Calculated properties

Within DFT (r2SCAN), MoPt [P4/nmm] is found to have an ab-plane ρ × λ of 6.751 10⁻¹⁶ Ω m² and a product of resistivity and electron mean free path along the c direction of 15.03 10⁻¹⁶ Ω m².
SrPdAuAg [I-4m2] was studied in DFT (r2SCAN), where its ab-plane ρ × λ equals 17.85 10⁻¹⁶ Ω m² and its product of resistivity and electron mean free path along the c direction equals 18.37 10⁻¹⁶ Ω m².
Lu2AgC [R-3m] was studied in DFT (r2SCAN), where its ab-plane ρ × λ equals 11.34 10⁻¹⁶ Ω m² and its product of resistivity and electron mean free path along the c direction equals 14.44 10⁻¹⁶ Ω m².
Within SOGGA, BaMgCu2 [R3m] is found to have an ab-plane ρ × λ of 14.52 10⁻¹⁶ Ω m² and a product of resistivity and electron mean free path along the c direction of 25.81 10⁻¹⁶ Ω m².
Ta2Pd [P4/nmm] was studied in DFT (PBEsol), where its ab-plane ρ × λ equals 7.655 10⁻¹⁶ Ω m², its product of resistivity and electron mean free path along the c direction equals 15.15 10⁻¹⁶ Ω m², its Poisson's ratio (Hill) equals 0.344, its aggregate compressional wave velocity VP equals 4.514 km/s, its transverse acoustic velocity vT in polycrystalline form equals 2.202 km/s and its elastic Debye temperature θD equals 288.8 K.
Within DFT (LDA), RhPd [P4/mmm] (at the lattice parameters of RhNi) is found to have an ab-plane ρ × λ of 3.509 10⁻¹⁶ Ω m² and a product of resistivity and electron mean free path along the c direction of 3.215 10⁻¹⁶ Ω m².
Pt2Ge [I4/mmm] (at the lattice parameters of Pt2Si) was studied in DFT (r2SCAN), where its ab-plane ρ × λ equals 17.74 10⁻¹⁶ Ω m² and its product of resistivity and electron mean free path along the c direction equals 6.268 10⁻¹⁶ Ω m².
Within DFT (r2SCAN), RuPt2Zn [P4/mmm] is found to have an ab-plane ρ × λ of 7.818 10⁻¹⁶ Ω m² and a product of resistivity and electron mean free path along the c direction of 7.061 10⁻¹⁶ Ω m².